ωB97X-D3(BJ) run on gas-phase formation of PH2SiH2Cl and HCl from SiH2Cl2 and PH3 by protonolysis finished: r(Si–P) for the bond formed in the first product = 2.23 Å, first-product Mayer bond order for the newly created Si–P bond = 1.08, Si Hirshfeld charge (first product) = 0.28 e, interatomic distance R(H-Cl) of the newly created bond in the second product = 1.28 Å, Mayer bond order (MBO) of the newly formed H–Cl bond in the second product = 0.99